Simulation summary

ωB97X-D3(BJ) gives gaseous MnBr(CO) (name: bromo(carbonyl)manganese) a Mn-Br distance of 2.334 Å, a Mn-C distance of 1.928 Å and a Br-Mn-C angle of 180 degrees.
ωB97X-D3(BJ) predicts that gaseous MnBr(CO)3⁻ (doublet, anion of: bromotricarbonylmanganese) has a Mn-Br distance of 2.383 Å, a shortest Mn-C distance (center to ligand) of 1.769 Å, a longest Mn-C distance (center to ligand) of 1.799 Å, a smallest Br-Mn-C angle of 117 degrees, a largest Br-Mn-C angle of 135 degrees and a smallest C-Mn-C angle of 89 degrees.
ωB97X-D3(BJ) gives gaseous MnBr3 (name: manganese tribromide) a Mn-Br distance (center to ligand) of 2.280 Å, a smallest Br-Mn-Br angle of 107 degrees and a largest Br-Mn-Br angle of 146 degrees.
ωB97X-D3(BJ) predicts that gaseous MnBr(CO)4⁻ (doublet, anion of: bromotetracarbonylmanganese) has a Mn-Br distance of 2.481 Å, a shortest Mn-C distance (center to ligand) of 1.791 Å, a longest Mn-C distance (center to ligand) of 1.843 Å, a smallest Br-Mn-C angle of 87 degrees, a largest Br-Mn-C angle of 132 degrees and a smallest C-Mn-C angle of 91 degrees.
ωB97X-D3(BJ) gives gaseous MnBr(CO)4 (name: bromotetracarbonylmanganese) a Mn-Br distance of 2.359 Å, a shortest Mn-C distance (center to ligand) of 1.815 Å, a longest Mn-C distance (center to ligand) of 1.889 Å, a smallest Br-Mn-C angle of 87 degrees, a largest Br-Mn-C angle of 135 degrees and a smallest C-Mn-C angle of 91 degrees.
ωB97X-D3(BJ) gives gaseous MnBr2⁺ (quintet, cation of: manganese dibromide) a Mn-Br distance (center to ligand) of 2.324 Å and a Br-Mn-Br angle of 82 degrees.
ωB97X-D3(BJ) predicts that gaseous MnBr(CO)2 (name: bromodicarbonylmanganese) has a Mn-Br distance of 2.338 Å, a Mn-C distance (center to ligand) of 2.029 Å, a Br-Mn-C angle of 131 degrees and a C-Mn-C angle of 98 degrees.
ωB97X-D3(BJ) predicts that gaseous MnBr(CO)5⁺ (doublet, cation of: bromopentacarbonylmanganese) (remark: a ground state's spin is unsure) has a Mn-Br distance of 2.354 Å, a shortest Mn-C distance (center to ligand) of 1.956 Å, a longest Mn-C distance (center to ligand) of 1.972 Å, a smallest Br-Mn-C angle of 87 degrees, a largest Br-Mn-C angle of 180 degrees and a smallest C-Mn-C angle of 86 degrees.